First-principles data

When Sr2CdWO6 (space group P21/c) is calculated with r²SCAN, the Sr RMS displacement per axis at 0 K is 0.042 angstrom, the Cd RMS displacement per axis at 0 K is 0.036 angstrom, the W RMS displacement per axis at 0 K is 0.027 angstrom and the O RMS displacement per axis at 0 K is 0.060 angstrom.
We ran r²SCAN+U on FeZnMg14O16 (space group Pmmm) and found that its phonon contribution to the Helmholtz free energy (T = 50 K) is 71 meV atom⁻¹, its phonon contribution to the Helmholtz free energy (T = 100 K) is 71 meV atom⁻¹, its phonon contribution to the Helmholtz free energy (T = 200 K) is 66 meV atom⁻¹, its phonon contribution to the Helmholtz free energy (T = 298 K) is 54 meV atom⁻¹, its phonon contribution to the Helmholtz free energy (T = 600 K) is -16 meV atom⁻¹ and its phonon contribution to the Helmholtz free energy (T = 1000 K) is -166 meV atom⁻¹.
When TmCsS2 (space group R-3m) is calculated with r²SCAN+rVV10, the centroid of the Cs-projected phonon DOS is 68 cm⁻¹, the centroid of the Tm-projected phonon DOS is 106 cm⁻¹ and the centroid of the S-projected phonon DOS is 225 cm⁻¹.
When MgZn2As2O8 (space group P21/c) is calculated with r²SCAN, the centroid of the Mg-projected phonon DOS is 295 cm⁻¹, the centroid of the Zn-projected phonon DOS is 183 cm⁻¹, the centroid of the As-projected phonon DOS is 333 cm⁻¹ and the centroid of the O-projected phonon DOS is 470 cm⁻¹.
We ran r²SCAN on sodium antimonite (space group C2/c) and found that its average on-site IFC (Na) is 44 N/m, its average on-site IFC (Sb) is 323 N/m and its average on-site IFC (O) is 170 N/m.
When CaTi4As6O24 (space group R-3) (absolute temperature 300 K) is calculated with r²SCAN, the lattice thermal conductivity is 1.7 W m-1 K-1, the lattice thermal conductivity without isotope scattering is 1.7 W m-1 K-1, the lattice thermal conductivity at a crystallite size of 100 nm is 1.5 W m-1 K-1, the lattice component of thermal diffusivity is 0.79 mm²/s, the isochoric volumetric heat capacity is 2.14 MJ/(m³ K) and the heat-capacity-weighted relative anharmonic linewidth (% of phonon frequency) is 3.8.
We ran r²SCAN+U on Sn2NiBa3O9 (space group P-3m1) and found that its Ba RMS displacement per axis at 0 K is 0.034 angstrom, its Ni RMS displacement per axis at 0 K is 0.036 angstrom, its Sn RMS displacement per axis at 0 K is 0.029 angstrom and its O RMS displacement per axis at 0 K is 0.062 angstrom.
We ran r²SCAN on ZnMgGeO4 (space group P4122) (absolute temperature 600 K) and found that its lattice thermal conductivity is 6.0 W m-1 K-1, its lattice thermal conductivity without isotope scattering is 6.0 W m-1 K-1, its lattice thermal conductivity at a crystallite size of 100 nm is 3.7 W m-1 K-1, its lattice component of thermal diffusivity is 1.6 mm²/s, its isochoric volumetric heat capacity is 3.74 MJ/(m³ K) and its heat-capacity-weighted relative anharmonic linewidth (% of phonon frequency) is 3.7.
When alpha-VTeO4 (space group P21/c) (at 300 K) is calculated with r²SCAN+U+rVV10, the Λ_median of heat-carrying phonons is 32 nm, the median v_g of heat-carrying phonons is 2.4 km s⁻¹ and the median τ_ph (heat carriers) is 12 ps.
We ran r²SCAN on PtMgNd (space group P-62m) and found that its a-axis resistivity at 300 K is 85 uOhm cm and its ρ_c(300 K) is 39 uOhm cm.
When SmRbS2 (space group R-3m) is calculated with r²SCAN+rVV10, the c_v at 298 K is 0.315 J/(g K).
We ran r²SCAN on Cu2BaSiSeS3 (space group P1) and found that its largest linear electro-optic coefficient is 3.26 pm/V, its (n³r)_max is 42.5 pm/V and its maximum electro-optic figure of merit n³r/ε (ε along the field) is 4.29 pm/V.
We ran r²SCAN on RhAsTe (space group P213) and found that its distance to the convex hull is 8 meV atom⁻¹, its E_coh is 4.08 eV/atom, its theoretical density is 8.50 g/cm3 and its formation energy E_f calculated with spin–orbit coupling (SOC) is -0.547 eV/atom. Experiment gives RhAsTe (pyrite type, Pa-3) a density of 8.66 g/cm³ (298 K, X-ray density).
When holes in Cs2Pt3Se4 (space group Fmmm) is calculated with r²SCAN+SOC, the 300 K Seebeck coefficient when doped to 1e+18 carriers per cubic centimeter is 490 uV/K, the 300 K Seebeck coefficient when doped to 1e+19 carriers per cubic centimeter is 296 uV/K, the 300 K Seebeck coefficient when doped to 1e+20 carriers per cubic centimeter is 126 uV/K and the 300 K Seebeck coefficient when doped to 1e+21 carriers per cubic centimeter is 52 uV/K.
When valence-band holes in Zn4CdTe4Se (space group Imm2) is calculated with r²SCAN+SOC, the 900 K Seebeck coefficient when doped to 1e+18 carriers per cubic centimeter is 616 uV/K, the 900 K Seebeck coefficient when doped to 1e+19 carriers per cubic centimeter is 419 uV/K, the 900 K Seebeck coefficient when doped to 1e+20 carriers per cubic centimeter is 230 uV/K and the 900 K Seebeck coefficient when doped to 1e+21 carriers per cubic centimeter is 88 uV/K.
We ran r²SCAN on InCaF3 (space group R3m) and found that its elastic stiffness constant C11 is 82.6 GPa, its elastic stiffness constant C12 is 45.4 GPa, its elastic stiffness constant C13 is 29.0 GPa, its elastic stiffness constant C33 is 31.9 GPa, its elastic stiffness constant C44 is 23.5 GPa and its elastic stiffness constant C14 is 5.2 GPa.
We ran r²SCAN on boron phosphide (space group R-3m) and found that its static k value is 9.5. Experiment gives BP (cubic, F-43m) a static permittivity of 11 (298 K).
When Cs2LiScI6 (space group P-3m1) is calculated with r²SCAN+rVV10, the centroid of the Cs-projected phonon DOS is 40 cm⁻¹, the centroid of the Li-projected phonon DOS is 219 cm⁻¹, the centroid of the Sc-projected phonon DOS is 190 cm⁻¹ and the centroid of the I-projected phonon DOS is 70 cm⁻¹.
We ran r²SCAN+SOC on holes in Sr4SbPO (space group I4mm) and found that its 600 K Seebeck coefficient when doped to 1e+18 carriers per cubic centimeter is 576 uV/K, its 600 K Seebeck coefficient when doped to 1e+19 carriers per cubic centimeter is 378 uV/K, its 600 K Seebeck coefficient when doped to 1e+20 carriers per cubic centimeter is 192 uV/K and its 600 K Seebeck coefficient when doped to 1e+21 carriers per cubic centimeter is 70 uV/K.
When valence-band holes in Sb2SiTe4 (space group R-3m) is calculated with HSE06+SOC, the 300 K Seebeck coefficient when doped to 1e+18 carriers per cubic centimeter is 226 uV/K, the 300 K Seebeck coefficient when doped to 1e+19 carriers per cubic centimeter is 168 uV/K, the 300 K Seebeck coefficient when doped to 1e+20 carriers per cubic centimeter is 126 uV/K and the 300 K Seebeck coefficient when doped to 1e+21 carriers per cubic centimeter is 37 uV/K.
We ran r²SCAN+rVV10 on pyrite-type magnesium ditelluride (absolute temperature 300 K) and found that its lattice thermal conductivity is 4.4 W m-1 K-1, its lattice thermal conductivity without isotope scattering is 4.9 W m-1 K-1, its lattice thermal conductivity at a crystallite size of 100 nm is 3.1 W m-1 K-1, its lattice component of thermal diffusivity is 3.2 mm²/s, its isochoric volumetric heat capacity is 1.36 MJ/(m³ K) and its heat-capacity-weighted relative anharmonic linewidth (% of phonon frequency) is 1.4.
We ran r²SCAN on lithium dihydrogen arsenate (space group Pna21) (absolute temperature 300 K) and found that its 50% quantile of the κ_L-weighted phonon frequency distribution is 36 cm⁻¹ and its 90% quantile of the κ_L-weighted phonon frequency distribution is 176 cm⁻¹.
We ran r²SCAN on Ca2Si9B36C (space group Cm) (absolute temperature 300 K) and found that its percentage ratio of third-order to harmonic forces under classical thermal sampling is 14, its % of heat-carrying phonon scattering from 4ph processes is 1 and its percentage of lattice thermal conductivity from wave-like tunnelling is 1.
When NdTeO3Br (space group P4/nmm) is calculated with r²SCAN+rVV10, the per cent change in a-axis length for a unit-cell volume change of 1 per cent is 0.09 and the relative change in cell parameter c (%) for a relative volume change of 1% is 0.82.
When MoMnN2 (space group Pbcm) is calculated with r²SCAN, the ω_max is 679 cm⁻¹, the first moment of the normalized phonon density of states is 379 cm⁻¹, the Debye temperature θ_D from the average phonon frequency is 727 K, the largest gap in the phonon spectrum is 99 cm⁻¹, the vibrational energy at 0 K is 70.5 meV atom⁻¹ and the c_v at 298 K is 0.415 J/(g K).
When CuNbS3 (space group Pnma) is calculated with r²SCAN, the wavenumber of the most intense infrared band is 158 cm⁻¹, the intensity of the strongest IR band is 1285 km/mol, the total integrated IR intensity is 2361 km/mol and the maximum polar LO phonon wavenumber is 440 cm⁻¹.
When CB electrons in Zn3SeS2 (space group Cc) is calculated with r²SCAN+SOC, the 600 K Seebeck coefficient when doped to 1e+18 carriers per cubic centimeter is -360 uV/K, the 600 K Seebeck coefficient when doped to 1e+19 carriers per cubic centimeter is -175 uV/K and the 600 K Seebeck coefficient when doped to 1e+20 carriers per cubic centimeter is -55 uV/K.
When InMg2AgS4 (space group Cm) is calculated with r²SCAN, the u_rms(In) along a at 298 K is 0.119 angstrom, the root-mean-square displacement of indium atoms along b at 298 K is 0.115 angstrom, the rms vibrational amplitude of indium in the c direction at 298 K is 0.132 angstrom, the u_rms(S) along a at 298 K is 0.124 angstrom, the root-mean-square displacement of sulfur atoms along b at 298 K is 0.126 angstrom and the rms vibrational amplitude of sulfur in the c direction at 298 K is 0.126 angstrom.
When InTeO3Cl (space group P21/c) (absolute temperature 300 K) is calculated with r²SCAN+rVV10, the a-axis lattice thermal conductivity is 1.7 W m-1 K-1, the κ_ph ∥ b is 5.3 W m-1 K-1 and the κ_ph ∥ c is 6.0 W m-1 K-1.
We ran HSE on the F 1s core level of SiNF (space group Pmn21) and found that its binding energy with respect to the top of the valence band is 682.54 eV.
We ran r²SCAN+SOC on Ag3GeF7 (space group Cm) (remark: The undoped crystal's own electrons and holes change the coefficient by 10 μV/K or more up to 10¹⁹ per cm³ at 900 K, and the second set's often at heavier doping and lower temperature too. Those values hang on the gap, and on giving electrons and holes the same relaxation time. r2SCAN usually makes a gap too narrow. HSE06 gives these bands a gap of 2.51 eV; The holes are so heavy that they may hop rather than move in bands, which the calculation assumes) and found that its electrical conductivity per relaxation time σ/τ of the undoped material at 900 K is 0.0095 ×10¹⁸ per Ω m s.
When AuCsS (space group Cmcm) (absolute temperature 300 K) is calculated with r²SCAN+rVV10, the lattice thermal conductivity κ_L of an individual 100 nm crystallite along the a axis is 1.2 W m-1 K-1, the b-axis lattice thermal conductivity of a single 100 nm grain is 0.57 W m-1 K-1 and the c-axis lattice thermal conductivity of a single 100 nm grain is 1.3 W m-1 K-1.